DFT results

tetragonal MnIrPtGa (space group I-4m2), point defect Pt_Ga^{0}, 32-atom host supercell by r2SCAN+rVV10 → density of states within about 0.4 eV of the Fermi energy 0.319 states/eV per atom, spin polarization ratio near the Fermi energy -5.46 %, total spin moment per cell 0.992 μB, maximum local spin moment 3.963 μB
Ag2AlTeSe4 (space group P1), Ge substituting for Al, 1 in 4 by hybrid DFT (HSE06) → density of states within about 0.4 eV of the Fermi energy 0.309 states/eV per atom
tetragonal Sr2CuO2ClI (space group I4mm) by hybrid DFT (HSE06) → density of states within about 0.4 eV of the Fermi energy 0.099 states/eV per atom
Ta2Nb10Sn3As (space group Pmmm) by hybrid DFT (HSE06) → density of states within about 0.4 eV of the Fermi energy 0.750 states/eV per atom
Mo3Al8 (space group C2/m), Au substituting for Al (site 4 of 4), 1 in 24 by WC → density of states within about 0.4 eV of the Fermi energy 0.347 states/eV per atom
tetragonal LaCuIrGe2 (space group I-4m2), point defect Pd_Ir, sublattice concentration 1/5 by hybrid DFT (HSE06) → density of states within about 0.4 eV of the Fermi energy 0.443 states/eV per atom
rhombohedral TiVO3 (space group R32), point defect Va_O^{0} (site 1 of 2), 40-atom host supercell by DFT (r2SCAN) (remark: not the ground state) → density of states within about 0.4 eV of the Fermi energy 0.282 states/eV per atom, spin polarization ratio near the Fermi energy -27.64 %, total spin moment per cell 16 μB, maximum local spin moment 1.852 μB
monoclinic Sn2Si6C7Ge (space group Cm), point defect N_C (site 2 of 7), sublattice concentration 1/14 by r2SCAN+SOC → density of states within about 0.4 eV of the Fermi energy 0.114 states/eV per atom
monoclinic La2Ni3Ga2 (space group P2_1/m), point defect Va_La^{0} (12-fold site), 28-atom host supercell by hybrid DFT (HSE06) → density of states within about 0.4 eV of the Fermi energy 0.459 states/eV per atom
orthorhombic MnAgIn2Se2S2 (space group Fmm2) by vdW-DF2 → density of states within about 0.4 eV of the Fermi energy 0.298 states/eV per atom, spin polarization ratio near the Fermi energy -51.03 %, maximum local spin moment 4.156 μB
orthorhombic HfV4W4 (space group Imm2) by DFT-PBEsol → density of states within about 0.4 eV of the Fermi energy 1.020 states/eV per atom, mixing energy relative to Hf5W4 and V5W4 in the I4/mmm structure 40.05 meV per atom
orthorhombic Fe6Co4PtNi (space group Amm2) by BEEF-vdW → density of states within about 0.4 eV of the Fermi energy 0.916 states/eV per atom, spin polarization ratio near the Fermi energy -65.14 %, maximum local spin moment 2.720 μB
monoclinic Zr3InC (space group C2/m), point defect Va_Zr^{0} (15-fold site), 30-atom host supercell by hybrid DFT (HSE06) → density of states within about 0.4 eV of the Fermi energy 0.464 states/eV per atom
AlB2-type ScB2 by DFT (r2SCAN) → density of states within about 0.4 eV of the Fermi energy 0.275 states/eV per atom
Hf3VS4Se4 (space group Pm) by PBEsol+SOC → density of states within about 0.4 eV of the Fermi energy 0.341 states/eV per atom, maximum local spin moment 1.179 μB, magnitude of the largest atomic orbital magnetic moment 0.024 μB
tetragonal Mg2Au2Ag (space group P4/mbm), point defect Mg_Ag^{0}, 30-atom host supercell by DFT (LDA) → density of states within about 0.4 eV of the Fermi energy 0.298 states/eV per atom
tetragonal Ru6RhAl7 (space group P4/mmm), point defect Mn_Ru (site 3 of 3), 8.33% Mn doping by BEEF-vdW → density of states within about 0.4 eV of the Fermi energy 0.648 states/eV per atom, spin polarization ratio near the Fermi energy -8.86 %, total spin moment per cell 3.072 μB, maximum local spin moment 2.765 μB
monoclinic Ta2W2SSe7 (space group Pm), point defect Va_Se^{0} (site 7 of 7), 24-atom host supercell by HSE12s → density of states within about 0.4 eV of the Fermi energy 0.322 states/eV per atom
cubic RhZn7 (space group Fm-3m) by DFT-PBEsol → density of states within about 0.4 eV of the Fermi energy 0.340 states/eV per atom
NbCrPt14 (space group P-1) by DFT-PBEsol → density of states within about 0.4 eV of the Fermi energy 1.035 states/eV per atom, spin polarization ratio near the Fermi energy 16.28 %, maximum local spin moment 2.212 μB, mixing energy relative to NbPt7 and CrPt7 in the C2/m structure 2.142 meV per atom
rhombohedral CoAg4Al3 (space group R3m) by DFT-PBEsol → density of states within about 0.4 eV of the Fermi energy 0.433 states/eV per atom, spin polarization ratio near the Fermi energy -14.76 %, maximum local spin moment 0.621 μB
tetragonal Ag6SnSb (space group P4/mmm), point defect In_Sn, sublattice concentration 1/4 by DFT-PBEsol → density of states within about 0.4 eV of the Fermi energy 0.292 states/eV per atom
tetragonal BaMg6Sn2 (space group P4/mmm), point defect Va_Sn^{0}, 36-atom host supercell by DFT (r2SCAN) → density of states within about 0.4 eV of the Fermi energy 0.327 states/eV per atom
hexagonal ZrZn3 (space group P6_3/mmc), point defect Va_Zr^{0}, 24-atom host supercell by DFT-PBEsol → density of states within about 0.4 eV of the Fermi energy 0.430 states/eV per atom